First-principles data

Within r²SCAN, the (111) surface of HoAu (Cmcm) is found to have a surface energy per unit area of 1.08 J/m^2.